- Gd-doped 180° (110) domain wall (Gd on the Hf site) in the polar orthorhombic Pca2_1 phase of HfO2, tetragonal pattern reversed, polar layers in register, charge -1, defect at (0, 0, 0) in the non-polar parent cell, one defect per 73 Å² of wall, wall moving with O crossing the cation plane: HSE06 on r²SCAN+rVV10 geometries (remark: not checked against measurements; depends on the cell's width; uncorrected for its images' field, which can attract the wall) largest overall uphill energy for the domain wall to get past the defect, easier of the two directions 0.404 eV, overall DW propagation barrier across the defect site (harder direction) 0.462 eV